Q: What does DFT (r2SCAN) give for Ca2MgGa6 (P-3m1, trigonal)?
A: The enthalpy of formation is -0.39 eV per atom.

Task: estimate the r2SCAN+rVV10 result for Ba2SrAs2 (P21/c, monoclinic).
Answer: V_zz(Sr) 4.80 ×10²¹ V/m², electric field gradient asymmetry η at the strontium nucleus 0.53, size of the Sr NMR quadrupolar coupling C_Q 35.4 MHz and highest NQR transition frequency for Sr 5.77 MHz

Task: estimate the DFT (r2SCAN) result for La2NH3 (C2/m).
Answer: effective mass of electrons along the crystallographic c axis 0.58 m_e, b-axis electron effective mass 1.7 m_e and electron effective mass perpendicular to the bc plane 1.8 m_e

Q: What does DFT (r2SCAN) give for SrAuZnSn2 (I-4m2, tetragonal)?
A: The Sr-4d N(E_F) per eV per Sr atom is 0.24, the Au-5d N(E_F) per eV per Au atom is 0.078, the Zn-3d N(E_F) per eV per Zn atom is 0.008, the Sn-5s N(E_F) per eV per Sn atom is 0.028 and the Sn-5p N(E_F) per eV per Sn atom is 0.31.

Q: What does DFT (r2SCAN) give for RhPt2Ge3 (R-3c, rhombohedral)?
A: The atomic volume is 16.7 Å³/atom.

Task: estimate the DFT (r2SCAN) result for Ca3TaO6 (R-3, rhombohedral).
Answer: μ_0M 0.081 T and spin polarisation at the Fermi level -100 %

Q: What does r2SCAN+U give for Ga2CrMoO6 (C2/c, monoclinic)?
A: The G-modulus is 67.6 GPa, the modulus of elasticity in tension is 180 GPa, the negative ratio of transverse to axial strain is 0.33, the ρ_calc is 5.65 g/cm³, the bulk modulus of elasticity is 180 GPa and the universal anisotropy factor A_U is 0.15.

Q: What does r2SCAN+rVV10 give for C12H12N2O4 (P-1, triclinic)?
A: The electron mass 14° off the [111] direction is 3.9 m_e, the electron mass 11° off the [1−10] direction is 6.5 m_e and the electron mass 12° off the [11−1] direction is 10 m_e.